Simulation summary

1. AlIn3O4 in Amm2: rSCAN energy of mixing ΔE_mix (reference states: InO and AlO, both in space group I4/mmm) -20.10 meV atom⁻¹